compound  symmetry  system  lab value  method  remark  result
cubic La2O3  Ia-3  Bi on La's site, on the 8a site with 6 O neighbours at a mean 2.45 Å  -  HSE06  spin-orbit coupling matters here, and is left out; r2SCAN misplaces the host's 4f levels; the host's gap may be too narrow  (+2/0) thermodynamic transition level above the valence band edge 1.61 eV; (+2/0) thermodynamic transition level below the conduction band edge 3.33 eV; (0/-2) thermodynamic transition level above the valence band edge 3.87 eV; (0/-2) thermodynamic transition level below the conduction band edge 1.08 eV
substrate-free 1L 2H-WSe₂ with one Al adatom  -  -  -  rev-vdW-DF2  such values missed their lab check  (+1/0) thermodynamic transition level above the valence band edge 1.09 eV; donor ionization energy (+1/0) 0.51 eV; ε(+1/0) vs. vacuum -4.22 eV; acceptor ionization energy (0/-1) 1.80 eV; (0/-1) thermodynamic transition level below the conduction band edge -0.20 eV; ε(0/-1) vs. vacuum -3.51 eV
free-standing GaSe monolayer with P at the Se site  -  -  -  rev-vdW-DF2  such values missed their lab check  (+1/0) thermodynamic transition level above the valence band edge 0.00 eV; donor ionization energy (+1/0) 1.87 eV; ε(+1/0) vs. vacuum -6.02 eV; acceptor ionization energy (0/-1) 0.82 eV; (0/-1) thermodynamic transition level below the conduction band edge 1.04 eV; ε(0/-1) vs. vacuum -5.20 eV
single Ni adatom on a freestanding 1T-PtS₂ monolayer  -  -  -  rev-vdW-DF2  such values missed their lab check  (+2/+1) thermodynamic transition level above the valence band edge -0.81 eV; (+2/+1) thermodynamic transition level below the conduction band edge 2.57 eV; ε(+2/+1) vs. vacuum -7.38 eV
cubic diamond (carbon)  -  In_C  -  r2SCAN with HSE06 band edges  not converged with the cell's size; the host's gap may be too narrow; this method missed its lab check  (+1/0) thermodynamic transition level above the valence band edge 0.97 eV; donor ionization energy (+1/0) 4.33 eV; acceptor ionization energy (0/-1) 1.84 eV; (0/-1) thermodynamic transition level below the conduction band edge 3.46 eV
tetragonal rutile tin dioxide  -  Auᵢ  -  G0W0 from r2SCAN + r2SCAN relaxation energies  a lower state may be missing; spin-orbit coupling matters here, and is left out; less sure for a partly filled d or f shell; an unsure finite-size correction; the host's gap may be too narrow; not converged with the cell's size; not checked against measurements  (+3/+2) thermodynamic transition level above the valence band edge 1.28 eV
3C-silicon carbide  #216  Na_C  -  r2SCAN with HSE06 band edges  not converged with the cell's size; a charge may not be stable  (+2/+1) thermodynamic transition level above the valence band edge 1.69 eV; (+2/+1) thermodynamic transition level below the conduction band edge 0.54 eV; (+1/0) thermodynamic transition level above the valence band edge 1.88 eV; donor ionization energy (+1/0) 0.34 eV
monoclinic ordered In₀.₁₂₅Al₀.₈₇₅N  #8  Asᵢ, ordered alloy  -  r2SCAN with HSE06 band edges  a lower state may be missing; an unsure finite-size correction; the host's gap may be too narrow  (+3/+1) thermodynamic transition level above the valence band edge 1.55 eV; (+3/+1) thermodynamic transition level below the conduction band edge 2.98 eV
monoclinic zirconium dioxide  -  Te_O, O sublattice position coordinated by 4 Zr atoms, mean separation 2.21 Å, total spin magnetization 1 μB (charge state +3), 0 μB (charge state +2), metastable state of the +2 defect  -  DD-r2SCAN  it has rearranged away from the named sites; one charge is never the lowest (negative U)  (+3/+2) thermodynamic transition level above the valence band edge 2.81 eV; (+3/+2) thermodynamic transition level below the conduction band edge 3.20 eV
free-standing pentagonal PdSe₂ ML with Pd on one Se site  -  -  -  r2SCAN+rVV10 + SOC  such values missed their lab check  acceptor ionization energy (0/-1) 1.61 eV; (0/-1) thermodynamic transition level below the conduction band edge -0.01 eV; ε(0/-1) vs. vacuum -3.99 eV
sapphire (aluminum oxide)  -  Zn_Al, most favourable atomic arrangement for each defect charge  -  HSE06  not checked against measurements  (+1/0) thermodynamic transition level above the valence band edge 0.57 eV; d(E_T − E_V)/dp, +1/0 level -1 meV/GPa; pressure coefficient of E_C − ε(+1/0) 52 meV/GPa
gold atom replacing sulfur in a free-standing 2H-WS₂ monolayer  -  -  -  r2SCAN+rVV10  such values missed their lab check  (+1/0) thermodynamic transition level above the valence band edge 0.82 eV; donor ionization energy (+1/0) 1.15 eV; ε(+1/0) vs. vacuum -5.13 eV; acceptor ionization energy (0/-1) 1.87 eV; (0/-1) thermodynamic transition level below the conduction band edge 0.10 eV; ε(0/-1) vs. vacuum -4.08 eV
rhombohedral indium gallium zinc oxide  #160  Agᵢ  -  r2SCAN with HSE06 band edges + a hydrogenic model with r2SCAN's band mass  a lower state may be missing; less sure for a partly filled d or f shell; the host's gap may be too narrow  (+1/0) thermodynamic transition level above the valence band edge 3.00 eV; donor ionization energy (+1/0) 0.03 eV
interstitial Cu in a-SiCN:H with 21 at.% H  -  average of the lowest-energy sites of the cells  -  r2SCAN  not checked against measurements; the glass is a bond-switching model; charge or spin leaves the guest in some cells; the guest binds to a flaw of the glass in some cells  (+1/0) thermodynamic transition level above the valence band edge 1.14 eV
indium phosphide  -  Si_In  InP (F-43m): defect level below the conduction band 7 meV, or 0.007 eV (for Si, donor, In site)  DD-RSH-CAM + a hydrogenic model with r2SCAN's band mass  this method missed its lab check  (+1/0) thermodynamic transition level above the valence band edge 1.45 eV; donor ionization energy (+1/0) 0.00 eV
monoclinic hafnia  -  Hᵢ–F_O pair, 3-fold Hf-coordinated O site, mean distance 2.08 Å, total magnetic moment 0 μB for q = 0 and 1 μB for q = -1  -  HSE06  one charge is never the lowest (negative U)  acceptor ionization energy (0/-1) 5.65 eV; (0/-1) thermodynamic transition level below the conduction band edge 0.07 eV
tetragonal hafnium silicate  #141  As_O  -  G0W0 from r2SCAN + r2SCAN relaxation energies  an unsure finite-size correction; the host's gap may be too narrow; not converged with the cell's size; not checked against measurements  (+5/+3) thermodynamic transition level above the valence band edge 2.82 eV
Se at the Sn site of monolayer SnSe in its puckered, phosphorene-type phase (free-standing)  -  -  -  dielectric-dependent range-separated hybrid r2SCAN  one charge is never the lowest in HSE06 (negative U); such values missed their lab check  (+2/+1) thermodynamic transition level above the valence band edge 0.25 eV; (+2/+1) thermodynamic transition level below the conduction band edge 1.94 eV; ε(+2/+1) vs. vacuum -4.83 eV
Mo_int inside the layer in free-standing Janus MoSSe monolayer (2H phase)  -  -  -  rev-vdW-DF2  the same atoms are lower as another defect; such values missed their lab check  acceptor ionization energy (0/-1) 1.62 eV; (0/-1) thermodynamic transition level below the conduction band edge -0.01 eV; ε(0/-1) vs. vacuum -4.24 eV; (-1/-2) thermodynamic transition level above the valence band edge 2.10 eV; (-1/-2) thermodynamic transition level below the conduction band edge -0.48 eV; ε(-1/-2) vs. vacuum -3.76 eV
substitutional P on the N site (P_N) in freestanding monolayer h-BN  -  -  -  HSE06  the electrons may not be bound; such values missed their lab check  acceptor ionization energy (0/-1) 5.98 eV; ε(0/-1) vs. vacuum -0.59 eV
sinoite (disilicon dinitride oxide)  -  B_N  -  G0W0 from r2SCAN + r2SCAN relaxation energies  an unsure finite-size correction; a charge may not be stable; the host's gap may be too narrow; not converged with the cell's size; not checked against measurements  (+3/+2) thermodynamic transition level above the valence band edge 0.84 eV
CuAu-ordered Ga₀.₅Al₀.₅As  #115  O_As, ordered alloy  -  DD-RSH-CAM  this method missed its lab check  (+1/-1) thermodynamic transition level above the valence band edge 1.11 eV; (+1/-1) thermodynamic transition level below the conduction band edge 0.92 eV
tetragonal PbTiO3  P4mm  Ge on Pb's site  -  DD-RSH-CAM  -  (+2/0) thermodynamic transition level above the valence band edge 1.55 eV; (+2/0) thermodynamic transition level below the conduction band edge 2.33 eV
α-Si3N4  P31c  interstitial Ar  -  r2SCAN with HSE06 band edges  the carriers may be the host's own; a lower state may be missing; a charge may not be stable; the host's gap may be too narrow  (0/-2) thermodynamic transition level above the valence band edge 5.67 eV; (0/-2) thermodynamic transition level below the conduction band edge 0.46 eV
free-standing single layer of BiOCl with one Cl atom missing  -  -  -  dielectric-dependent range-separated hybrid r2SCAN  one charge is never the lowest in HSE06 (negative U); such values missed their lab check  (+1/0) thermodynamic transition level above the valence band edge 4.12 eV; donor ionization energy (+1/0) 0.81 eV; ε(+1/0) vs. vacuum -4.69 eV; acceptor ionization energy (0/-1) 3.84 eV; (0/-1) thermodynamic transition level below the conduction band edge 1.09 eV; ε(0/-1) vs. vacuum -4.96 eV
aluminum nitride  -  Va_N–Ge_Al pair, most favourable atomic arrangement for each defect charge  -  HSE06  its two charges lie on unlike sites or axes; not checked against measurements  (+1/0) thermodynamic transition level above the valence band edge 3.43 eV; d(E_T − E_V)/dp, +1/0 level 4 meV/GPa; pressure coefficient of E_C − ε(+1/0) 39 meV/GPa
an extra Cd atom in amorphous Al2O3  -  mean over cells' lowest sites  -  r2SCAN  not checked against measurements; a learned potential made the glass  (+2/0) thermodynamic transition level above the valence band edge 2.63 eV
silicon  -  Zrᵢ, μ_tot(q = +1) = 3 μB, μ_tot(q = 0) = 2 μB  Si (Fd-3m): defect level below the conduction band 0.42 eV (single crystal, for Zr, donor, interstitial, DLTS), defect level below the conduction band 0.41 eV (single crystal, for Zr, donor, interstitial Zr, DLTS)  HISS  the spin is unsure; this method missed its lab check  (+1/0) thermodynamic transition level above the valence band edge 1.14 eV; donor ionization energy (+1/0) 0.28 eV
magnesium oxide  -  Pb_Mg, most favourable atomic arrangement for each defect charge  -  r2SCAN  not checked against measurements  (+1/0) thermodynamic transition level above the valence band edge 2.36 eV; d(E_T − E_V)/dp, +1/0 level 27 meV/GPa; pressure coefficient of E_C − ε(+1/0) 34 meV/GPa
YAG (YAG)  #230  Pᵢ  -  r2SCAN with HSE06 band edges  a lower state may be missing; an unsure finite-size correction; the host's gap may be too narrow  (+5/+3) thermodynamic transition level above the valence band edge 2.12 eV; (+5/+3) thermodynamic transition level below the conduction band edge 4.14 eV; (+3/+1) thermodynamic transition level above the valence band edge 3.95 eV; (+3/+1) thermodynamic transition level below the conduction band edge 2.30 eV
HfZrO4  P21  Sb on Zr's site, an ordered alloy  -  HSE06  the host's gap may be too narrow; this method missed its lab check  (+1/-1) thermodynamic transition level above the valence band edge 3.25 eV; (+1/-1) thermodynamic transition level below the conduction band edge 2.49 eV
molybdenite (molybdenum disulphide)  #194  Ge_S  -  r2SCAN+rVV10 with HSE06 band edges  -  (-1/-2) thermodynamic transition level above the valence band edge 1.00 eV; (-1/-2) thermodynamic transition level below the conduction band edge 0.47 eV